Computed values

Q: What does DFT (r2SCAN) give for Ba2PtCuSb2 [Amm2]?
A: The DOS within ~0.4 eV of EF is 0.410 states/eV per atom.

Task: estimate the AM05 result for Y2Ag3 [I4/mmm].
Answer: DOS within ~0.4 eV of EF 0.663 states/eV per atom